Computed values

PBEsol run on trigonal YAgS₂ (yttrium silver sulfide) in P3m1 finished: conduction-band effective mass = 0.85 m_e
PBEsol run on tetragonal Ti-V-Ir compound Ti₂V₂Ir in I4/mmm finished: c33 = 310.7 GPa, c44 = 74.70 GPa, Drude ħω_p (rms average over x, y and z) = 4.383 eV, ab-plane unscreened plasma frequency = 5.023 eV, c-axis Drude plasma frequency = 2.675 eV, orientationally averaged ρλ figure of merit = 8.570 10⁻¹⁶ Ω m²
HSE06 run on orthorhombic VCr₃B₂ (vanadium chromium boride) in Fmm2, uniaxial strain ε = +1.6% along [001] finished: calculated energy band gap = 0.00 eV
B1WC run on monoclinic Sr₂TaNbO₇ (strontium tantalum niobium oxide) in Cm, biaxially strained by -1.5% in the (001) plane finished: calculated energy band gap = 5.69 eV